First-principles data

a-InZnO (In:Zn = 2:1), O atom (neighbours Zn at 1.88 Å (which has 4 O), Zn at 2.01 Å (5 O), In at 2.12 Å (6 O); 2.95 Å from the defect) at an O vacancy (charge +2; the missing O was bonded to 2 In and 1 Zn; nearest metals In at 2.1 Å, Zn at 2.4 Å, In at 3.0 Å, Zn at 3.0 Å and In at 3.2 Å), 1 eV broadening, energy scale calibrated to ZnO's measured peak
functional: r2SCAN with a full core hole
remark: not checked against measurements; a learned potential made the glass; includes a lasting rearrangement of the glass
peak cross-section of the O K-edge absorption (1st of 3 peaks): 0.95 Mb
peak cross-section of the O K-edge absorption (2nd of 3 peaks): 0.53 Mb
peak cross-section of the O K-edge absorption (3rd of 3 peaks): 0.47 Mb

a-InGaZnO (In:Ga:Zn = 1:4:1), O atom (of a hydroxyl; neighbours Zn at 2.01 Å (which has 4 O), In at 2.27 Å (5 O), In at 2.62 Å (7 O); H at 0.970 Å; 0.97 Å from the defect) at interstitial H (charge +1; as a hydroxyl; nearest metals Zn at 2.4 Å, In at 2.7 Å, In at 2.8 Å, Zn at 2.9 Å and Ga at 3.2 Å), 1 eV broadening, energy scale calibrated to ZnO's measured peak
functional: r2SCAN with half a core hole
remark: not checked against measurements; a learned potential made the glass
peak cross-section of the O K-edge absorption (1st of 2 peaks): 1.30 Mb
peak cross-section of the O K-edge absorption (2nd of 2 peaks): 1.02 Mb

a-InGaZnO₄ cooled at a rate of 3 × 10¹² K/s, O atom (neighbours Ga at 1.84 Å (which has 4 O), Ga at 1.88 Å (4 O), In at 2.09 Å (6 O)), defect-free, quenched sample 7, 1 eV broadening, energy scale calibrated to ZnO's measured peak
functional: LAK with a full core hole on r2SCAN geometries
remark: not checked against measurements; a learned potential made the glass
peak cross-section of the O K-edge absorption (1st of 3 peaks): 1.26 Mb
peak cross-section of the O K-edge absorption (2nd of 3 peaks): 0.60 Mb
peak cross-section of the O K-edge absorption (3rd of 3 peaks): 0.39 Mb

a-InGaO (In:Ga = 1:5), O atom (neighbours Ga at 1.87 Å (which has 4 O), Ga at 1.93 Å (4 O), Ga at 1.95 Å (5 O); 2.26 Å from the defect) at an O vacancy (charge 0; the missing O was bonded to 1 In and 2 Ga; nearest metals Ga at 1.6 Å, Ga at 2.1 Å, In at 2.2 Å, Ga at 3.0 Å and Ga at 3.3 Å), 1 eV broadening, energy scale calibrated to ZnO's measured peak
functional: r2SCAN with a full core hole
remark: not checked against measurements; a learned potential made the glass
peak cross-section of the O K-edge absorption (1st of 2 peaks): 1.17 Mb
peak cross-section of the O K-edge absorption (2nd of 2 peaks): 0.76 Mb

amorphous Ga-Zn oxide (Ga:Zn = 5:1), O atom (of a hydroxyl; neighbours Ga at 1.95 Å (which has 4 O), Ga at 1.99 Å (5 O); H at 0.977 Å; 0.98 Å from the defect) at interstitial H (charge +1; as a hydroxyl; nearest metals Ga at 2.5 Å, Ga at 2.5 Å, Zn at 2.6 Å, Zn at 2.9 Å and Ga at 3.1 Å), 1 eV broadening, energy scale calibrated to ZnO's measured peak
functional: r2SCAN with a full core hole
remark: not checked against measurements; a learned potential made the glass
peak cross-section of the O K-edge absorption (1st of 3 peaks): 1.36 Mb
peak cross-section of the O K-edge absorption (2nd of 3 peaks): 1.23 Mb
peak cross-section of the O K-edge absorption (3rd of 3 peaks): 1.15 Mb

a-InZnO (In:Zn = 1:3), O atom (neighbours Zn at 1.95 Å (which has 4 O), Zn at 2.03 Å (5 O), Zn at 2.11 Å (4 O), In at 2.19 Å (5 O); 1.75 Å from the defect) at an O vacancy (charge +2; the missing O was bonded to 1 In and 2 Zn; nearest metals Zn at 2.2 Å, In at 2.2 Å, Zn at 2.2 Å, Zn at 2.5 Å and Zn at 2.8 Å), 1 eV broadening, energy scale calibrated to ZnO's measured peak
functional: LAK with a full core hole on r2SCAN geometries
remark: not checked against measurements; a learned potential made the glass
peak cross-section of the O K-edge absorption (1st of 4 peaks): 0.99 Mb
peak cross-section of the O K-edge absorption (2nd of 4 peaks): 0.79 Mb
peak cross-section of the O K-edge absorption (3rd of 4 peaks): 0.76 Mb
peak cross-section of the O K-edge absorption (4th of 4 peaks): 0.53 Mb

a-InGaO (In:Ga = 1:1), O atom (neighbours In at 2.09 Å (which has 5 O), In at 2.10 Å (6 O), In at 2.16 Å (5 O)), defect-free, quenched sample 5, 1 eV broadening, energy scale calibrated to ZnO's measured peak
functional: r2SCAN with half a core hole
remark: not checked against measurements; a learned potential made the glass
peak cross-section of the O K-edge absorption (1st of 4 peaks): 1.05 Mb
peak cross-section of the O K-edge absorption (2nd of 4 peaks): 0.70 Mb
peak cross-section of the O K-edge absorption (3rd of 4 peaks): 0.80 Mb
peak cross-section of the O K-edge absorption (4th of 4 peaks): 0.47 Mb

amorphous In-Ga-Zn oxide (In:Ga:Zn = 4:1:1), O atom (neighbours Zn at 2.02 Å (which has 5 O), Zn at 2.03 Å (5 O), In at 2.11 Å (5 O), In at 2.26 Å (6 O)), defect-free, quenched sample 7, 1 eV broadening, energy scale calibrated to ZnO's measured peak
functional: LAK with a full core hole on r2SCAN geometries
remark: not checked against measurements; a learned potential made the glass
peak cross-section of the O K-edge absorption (1st of 3 peaks): 1.00 Mb
peak cross-section of the O K-edge absorption (2nd of 3 peaks): 0.74 Mb
peak cross-section of the O K-edge absorption (3rd of 3 peaks): 0.72 Mb

amorphous Ga-Zn oxide (Ga:Zn = 1:1), O atom (neighbours Ga at 1.84 Å (which has 4 O), Ga at 1.86 Å (4 O), Ga at 1.94 Å (3 O); 3.18 Å from the defect) at an O vacancy (charge 0; the missing O was bonded to 2 Ga and 1 Zn; nearest metals Zn at 1.6 Å, Ga at 1.6 Å, Ga at 2.7 Å, Zn at 3.7 Å and Ga at 3.7 Å), 1 eV broadening, energy scale calibrated to ZnO's measured peak
functional: LAK with a full core hole on r2SCAN geometries
remark: not checked against measurements; a learned potential made the glass
peak cross-section of the O K-edge absorption (1st of 3 peaks): 1.00 Mb
peak cross-section of the O K-edge absorption (2nd of 3 peaks): 1.03 Mb
peak cross-section of the O K-edge absorption (3rd of 3 peaks): 0.42 Mb

a-InZnO (In:Zn = 1:2), O atom (neighbours Zn at 1.93 Å (which has 4 O), Zn at 1.96 Å (4 O), In at 2.17 Å (6 O), In at 2.35 Å (6 O)), defect-free, quenched sample 3, 1 eV broadening, energy scale calibrated to ZnO's measured peak
functional: r2SCAN with half a core hole
remark: not checked against measurements; a learned potential made the glass
peak cross-section of the O K-edge absorption (1st of 4 peaks): 0.89 Mb
peak cross-section of the O K-edge absorption (2nd of 4 peaks): 0.99 Mb
peak cross-section of the O K-edge absorption (3rd of 4 peaks): 0.96 Mb
peak cross-section of the O K-edge absorption (4th of 4 peaks): 0.53 Mb

a-InGaZnO (In:Ga:Zn = 3:2:1), O atom (of a hydroxyl; neighbours Ga at 1.97 Å (which has 5 O), In at 2.22 Å (6 O), In at 2.47 Å (6 O); H at 0.975 Å; 0.97 Å from the defect) at interstitial H (charge +1; as a hydroxyl; nearest metals Ga at 2.4 Å, In at 2.6 Å, Ga at 2.7 Å, Ga at 2.7 Å and In at 3.2 Å), 1 eV broadening, energy scale calibrated to ZnO's measured peak
functional: LAK with a full core hole on r2SCAN geometries
remark: not checked against measurements; a learned potential made the glass
peak cross-section of the O K-edge absorption (1st of 2 peaks): 1.27 Mb
peak cross-section of the O K-edge absorption (2nd of 2 peaks): 0.86 Mb

a-InGaZnO (In:Ga:Zn = 1:3:2), O atom (neighbours Ga at 1.80 Å (which has 4 O), Zn at 1.87 Å (4 O), Zn at 1.99 Å (3 O)), defect-free, quenched sample 8, 1 eV broadening, energy scale calibrated to ZnO's measured peak
functional: LAK with a full core hole on r2SCAN geometries
remark: not checked against measurements; a learned potential made the glass
peak cross-section of the O K-edge absorption (1st of 3 peaks): 1.06 Mb
peak cross-section of the O K-edge absorption (2nd of 3 peaks): 0.95 Mb
peak cross-section of the O K-edge absorption (3rd of 3 peaks): 0.46 Mb

amorphous In-Zn oxide (In:Zn = 5:1), O atom (neighbours Zn at 1.92 Å (which has 4 O), In at 2.04 Å (4 O), In at 2.07 Å (5 O)), defect-free, quenched sample 4, 1 eV broadening, energy scale calibrated to ZnO's measured peak
functional: r2SCAN with half a core hole
remark: not checked against measurements; a learned potential made the glass
peak cross-section of the O K-edge absorption (1st of 4 peaks): 1.19 Mb
peak cross-section of the O K-edge absorption (2nd of 4 peaks): 0.77 Mb
peak cross-section of the O K-edge absorption (3rd of 4 peaks): 0.68 Mb
peak cross-section of the O K-edge absorption (4th of 4 peaks): 0.56 Mb

a-InGaZnO (In:Ga:Zn = 2:2:1), O atom (neighbours Ga at 1.96 Å (which has 4 O), Zn at 2.01 Å (4 O), Zn at 2.09 Å (4 O), In at 2.14 Å (5 O)), defect-free, quenched sample 5, 1 eV broadening, energy scale calibrated to ZnO's measured peak
functional: LAK with a full core hole on r2SCAN geometries
remark: not checked against measurements; a learned potential made the glass
peak cross-section of the O K-edge absorption (1st of 3 peaks): 1.48 Mb
peak cross-section of the O K-edge absorption (2nd of 3 peaks): 0.82 Mb
peak cross-section of the O K-edge absorption (3rd of 3 peaks): 0.34 Mb

a-InZnO (In:Zn = 1:1), O atom (neighbours Zn at 2.03 Å (which has 4 O), In at 2.18 Å (4 O), In at 2.42 Å (5 O), In at 2.42 Å (6 O); 2.07 Å from the defect) at an O vacancy (charge +2; the missing O was bonded to 1 In and 2 Zn; nearest metals Zn at 2.0 Å, Zn at 2.1 Å, In at 2.2 Å, Zn at 3.4 Å and Zn at 3.6 Å), 1 eV broadening, energy scale calibrated to ZnO's measured peak
functional: LAK with a full core hole on r2SCAN geometries
remark: not checked against measurements; a learned potential made the glass
peak cross-section of the O K-edge absorption (1st of 2 peaks): 0.88 Mb
peak cross-section of the O K-edge absorption (2nd of 2 peaks): 0.64 Mb

a-GaZnO (Ga:Zn = 2:1), O atom (neighbours Ga at 1.82 Å (which has 5 O), Zn at 1.90 Å (4 O), Zn at 1.94 Å (4 O)), defect-free, quenched sample 3, 1 eV broadening, energy scale calibrated to ZnO's measured peak
functional: LAK with a full core hole on r2SCAN geometries
remark: not checked against measurements; a learned potential made the glass
peak cross-section of the O K-edge absorption (1st of 3 peaks): 0.86 Mb
peak cross-section of the O K-edge absorption (2nd of 3 peaks): 1.04 Mb
peak cross-section of the O K-edge absorption (3rd of 3 peaks): 0.54 Mb